First-principles data

Within r2SCAN ΔSCF on r2SCAN+rVV10 geometries, a surface Co atom (bonded to 9 Co, and to Mo of the adsorbate; level with the adsorbate-free surface's top heavy atom; one of 2 alike) beside the adsorbed product of the step MoCl3* → MoCl2* + Cl* (earlier: MoCl5 dissociates at its bond to Cl, then the fragment gives Cl to the face) on Co(0001) (clean surface) (1.19 nm⁻² coverage) (remark: its lab check passed, but had no case like this; its calibration, in a metal, may not carry over; the product may have lower forms; about the mean of a spin-split line) is found to have an EB(Co 2p3/2) (EF = 0, calibrated to one experimental line) of 778.68 eV.